Calculated properties

Q: What does DFT-r2SCAN give for monoclinic ZnIr₂La₂ (C2/c, no. 15)?
A: The partial DOS of La 5d states at EF per eV and La atom is 0.42, the partial DOS of La 4f states at EF per eV and La atom is 0.045, the partial DOS of Ir 5d states at EF per eV and Ir atom is 0.23 and the partial DOS of Zn 3d states at EF per eV and Zn atom is 0.008.

Task: estimate the DFT-r2SCAN result for orthorhombic CrTaB₃ (Cmcm, no. 63).
Answer: partial DOS of Ta 5d states at EF per eV and Ta atom 0.43, partial DOS of Cr 3d states at EF per eV and Cr atom 1.16 and partial DOS of B 2p states at EF per eV and B atom 0.079

Task: estimate the r²SCAN+rVV10 result for monoclinic FeNi₂Te₆ (C2/m, no. 12).
Answer: partial DOS of Ni 3d states at EF per eV and Ni atom 0.37, partial DOS of Fe 3d states at EF per eV and Fe atom 0.68, partial DOS of Te 5s states at EF per eV and Te atom 0.017 and partial DOS of Te 5p states at EF per eV and Te atom 0.36

Q: What does DFT-r2SCAN give for HfPd2Zn3 (P4mm)?
A: The partial DOS of Hf 5d states at EF per eV and Hf atom is 1.11, the partial DOS of Pd 4d states at EF per eV and Pd atom is 0.20 and the partial DOS of Zn 3d states at EF per eV and Zn atom is 0.010.

Q: What does DFT-r2SCAN give for Sc3Ni4P4 (Immm)?
A: The partial DOS of Sc 3d states at EF per eV and Sc atom is 0.30, the partial DOS of Ni 3d states at EF per eV and Ni atom is 0.37 and the partial DOS of P 3p states at EF per eV and P atom is 0.16.

Q: What does DFT-r2SCAN give for Mg5ZnIn (P4/mmm)?
A: The partial DOS of Zn 3d states at EF per eV and Zn atom is 0.004, the partial DOS of In 5s states at EF per eV and In atom is 0.073 and the partial DOS of In 5p states at EF per eV and In atom is 0.54.

Q: What does DFT-r2SCAN give for PdAg2Zn4 (P2/m)?
A: The partial DOS of Pd 4d states at EF per eV and Pd atom is 0.18, the partial DOS of Ag 4d states at EF per eV and Ag atom is 0.048 and the partial DOS of Zn 3d states at EF per eV and Zn atom is 0.007.

Task: estimate the DFT-r2SCAN result for VCo3 (Pm-3m).
Answer: partial DOS of V 3d states at EF per eV and V atom 0.21 and partial DOS of Co 3d states at EF per eV and Co atom 0.76